First-principles data

[PET-OMat-S (machine-learned potential)] Ta-V-Co compound TaV2Co5 [No. 65]: ΔE_mix vs. Cmmm V3Co5 and Cmmm Ta3Co5 = 36.58 meV per atom